| Formula | Symmetry | Theory | Remark | Mixing energy relative to Zr4C2SO and Hf4C2SO in the R-3m structure [meV atom⁻¹] |
|---|---|---|---|---|
| Hf2Zr2C2SO | P2/m | DFT-LDA | doubtful: it includes the strain energy of another functional's geometry | 2.880 |